Computed values

crystal; space group; case; theory; density of states within about 0.4 eV of the Fermi level [states/eV per atom]
Y2Pd3AgAl4; No. 115; neutral vacant palladium site (4-fold site), cell size N_atoms = 30; HSE06; 0.500